Simulation summary

At the DFT-PBEsol level, Sr2CaB2O6 [C2/m] shows a static k value of 13.
At the DFT-PBEsol level, ZrTiRu [I4mm] shows a D(E) averaged from about 0.2 eV below to about 0.2 eV above E$_{F}$ of 0.917 states/eV per atom, a mean magnitude of the group velocity on the Fermi surface of 3.092 10⁵ m/s, an isotropic shear modulus μ (Hill approximation) of 70.26 GPa, a Young's modulus E in the Hill approximation of 184.1 GPa, an elastic constant C$_{11}$ of 291.1 GPa and an elastic constant C$_{12}$ of 101.6 GPa.
According to DFT-HSE06, Sr$_{2}$Ca$_{2}$MgCdAs$_{2}$Sb$_{2}$ [Cm] has an ω$_{max}$(Γ) of the simulation cell of 265.7 cm-1 and a mixing energy relative to SrCaMgAsSb and SrCaCdAsSb in the Cmc21 structure of 0.200 meV per atom.
According to PET-OMat-S (machine-learned potential), BeAg2SnS4 [I-42m] has a minimum optical phonon frequency ω$_{min}$ at the Γ point (imaginary modes negative) of 54.75 cm-1, a Tr(κ$_{L}$)/3 at 300 K of 1.207 W/m-K, a phonon thermal conductivity perpendicular to the c-axis at 300 K of 1.355 W/m-K, a c-axis lattice thermal conductivity at 300 K of 0.910 W/m-K and an average lattice thermal conductivity of the isotopically pure crystal at 300 K of 1.217 W/m-K.
At the DFT (LDA) level, GaAl$_{4}$As$_{4}$Sb [I$\bar{4}$m2] shows a theoretical bandgap energy of 0.9 eV.
According to DFT-r2SCAN, Ba$_{2}$MgSe$_{3}$ [Immm] has a volume of 31 Å³/atom.
At the DFT-r2SCAN level, Ti3Co2Cu [P4/mmm] (+1.5% biaxial strain in the (001) plane) shows a minimum optical phonon frequency ω$_{min}$ at the Γ point (imaginary modes negative) of 113.8 cm-1.
At the PBEsol+D3(BJ) level, BaCaS2 [P63/mmc] shows a volume of 26 Å³/atom.
At the DFT (LDA) level, ZrSi$_{5}$C$_{6}$ [R3] (at the lattice parameters of TiSi$_{5}$C$_{6}$) shows a theoretical minimum direct band gap of 1.738 eV.
At the r2SCAN+D3(BJ)-ATM level, RbScC$_{2}$S$_{4}$O$_{2}$ [P$\bar{1}$] shows a mean clamped-ion dielectric constant of 4.404 and a direction-averaged n(0) of 2.099.
According to r2SCAN-L, Ca$_{2}$SeH$_{2}$ [I4/mmm] has an electron effective mass m* of 0.52 m0.
According to DFT (LDA), HfTiC$_{2}$ [Pmmn] has a D(E) averaged from about 0.2 eV below to about 0.2 eV above E$_{F}$ of 0.151 states/eV per atom.
At the DFT-HSE06 level, Ba$_{2}$Y$_{2}$Ag$_{2}$S$_{2}$Te$_{3}$Se [Cm] shows a theoretical bandgap energy of 1.4 eV.
At the PBEsol+SOC level, MgZr2Rh [P4mm] (at 6 GPa) shows a D(E) averaged from about 0.2 eV below to about 0.2 eV above E$_{F}$ of 0.486 states/eV per atom.
According to SevenNet-l3i5 (machine-learned potential), Ba$_{2}$RuAlO$_{6}$ [Fm$\bar{3}$m] (+1.5% shear deformation between [110] and [001]) (remark: not the ground state; without LO-TO splitting) has a top zone-centre optical mode of 681 cm-1.
At the r2SCAN+D3(BJ) level, Zr$_{3}$S$_{5}$Se [Cm] shows a volume of 23 Å³/atom.
According to r2SCAN+rVV10, ScNbRu$_{4}$ [F$\bar{4}$3m] (at the lattice parameters of ScNbCo$_{4}$) has a D(E) averaged from about 0.2 eV below to about 0.2 eV above E$_{F}$ of 0.907 states/eV per atom.
At the DFT-PBEsol level, Ca4PBiBr2 [P2/m] (remark: doubtful) shows an electron effective mass m* of 0.31 m0.
According to TPSS, HfO$_{2}$ [P4$_{2}$/nmc] (+5.4% shear deformation between [001] and [110]) has a strain energy of 3.496 meV per atom and a τ of 1.858 GPa.
According to HSEsol+SOC, La$_{2}$Ge$_{2}$Te [R$\bar{3}$m] has a D(E) averaged from about 0.2 eV below to about 0.2 eV above E$_{F}$ of 0.285 states/eV per atom.
According to DFT-r2SCAN, Ba$_{2}$ScZrO$_{6}$ [Fm$\bar{3}$m] has a Θ$_{D}$ (elastic) of 505.7 K.
According to rigid-ion Morse (force field), Sc$_{2}$SiO$_{5}$ [Cmc2$_{1}$] has a minimum optical phonon frequency ω$_{min}$ at the Γ point (imaginary modes negative) of 128.3 cm-1.
At the r2SCAN0 level, Ga3P2As [P3m1] (+3% biaxial strain in the (0001) plane, other dimensions held) shows a theoretical bandgap energy of 2.5 eV.
According to DFT-PBEsol, BaSr$_{2}$AlO [P4/mmm] has an in-plane ρ$_{0}$ × λ (⊥ c) of 19.09 10⁻¹⁶ Ω m², a product of resistivity and electron mean free path along the c direction of 26.97 10⁻¹⁶ Ω m², a polycrystalline Poisson's ratio ν (Hill average) of 0.253, a longitudinal acoustic velocity (polycrystalline average) of 4.153 km/s, a polycrystalline shear wave velocity of 2.389 km/s and a Θ$_{D}$ (elastic) of 259.8 K.
According to DFT-HSE06, Mg$_{2}$Pb$_{2}$SnS$_{5}$ [R3m] (under uniaxial strain of -2.4% in the [0001] direction) has a volume of 22 Å³/atom.
According to DFT (LDA), RbRhTe$_{2}$ [R$\bar{3}$m] (remark: doubtful: it includes the strain energy of another functional's geometry) has an E$_{f}$ of -0.6 eV atom⁻¹.
At the TM level, V3Mo2 [R-3m] shows a volume of 14 Å³/atom.
According to DFT-PBEsol, Na$_{3}$InI$_{2}$Cl$_{4}$ [P$\bar{1}$] has a B$_{0}$ of 19 GPa.
According to PET-OMat-S (machine-learned potential), AgCuCdSnSe$_{3}$S [P1] has a B$_{0}$ of 50 GPa.
According to DFT-r2SCAN, Zr2Ta3Nb3O12 [P1] has a harmonic average of the effective mass of holes over crystal directions of 2.600 m0, an ω$_{max}$(Γ) of the simulation cell of 778.5 cm-1 and a mixing energy relative to ZrNb$_{3}$O$_{6}$ and ZrTa$_{3}$O$_{6}$ in the R$\bar{3}$ structure of -3.902 meV per atom.
At the DFT (LDA) level, Ba$_{2}$IrNiO$_{6}$ [Fm$\bar{3}$m] (biaxially strained by +3% in the (001) plane) shows a D(E) averaged from about 0.2 eV below to about 0.2 eV above E$_{F}$ of 1.375 states/eV per atom, a maximum spin magnetic moment on a single atom of 0.000 μB and a spin polarization P close to the Fermi level of 17.97 %.
According to DFT-HSE06, InGaAlVAs$_{4}$ [Pm] (under uniaxial strain of +1.6% in the [100] direction) has a maximum spin magnetic moment on a single atom of 1.984 μB, a strain energy of 1.659 meV per atom and a uniaxial tensile stress (negative in compression) of 1.367 GPa.